{"compound": "N1 Si1", "space_group": "Pnnm, orthorhombic", "method": "DFT-LDA", "remark": "doubtful: it includes the strain energy of another functional's geometry", "ΔEf [eV/atom]": -1.19}